Tl4AtCl3 (Cmmm) by r2SCAN+rVV10 shifted to the HSE06 gap → refractive index at long wavelengths 2.25, electronic permittivity 5.05, refractive index at 589 nm 2.40, birefringence at long wavelengths 0.011, birefringence at 589 nm 0.026, onset of direct absorption at 1 per μm 2.69 eV